* MoTe$_{2}$ (Cmce, no. 64): r²SCAN r²SCAN energy gap without spin-orbit interaction 1.01 eV [measured: MoTe2 (P63/mmc): band gap = 1.04 eV (unstrained, layered flake in photodetector)]
* Na$_{3}$SiS$_{3}$ (P2$_{1}$/c, no. 14): r²SCAN r²SCAN energy gap without spin-orbit interaction 3.58 eV
* Rb2KGaBi2 (Ibam): r²SCAN r²SCAN energy gap without spin-orbit interaction 0.50 eV
* SrMg$_{3}$Cl$_{8}$ (R$\bar{3}$m, no. 166): r²SCAN r²SCAN energy gap without spin-orbit interaction 5.87 eV